formula & symmetry & case & functional & two-signed thermoelectric power at T = 300 K [μV/K] \\
\hline
orthorhombic Hg3 S1 Te2 & Imm2 & temperature: 300, doping: 20 & r2SCAN & 0 \\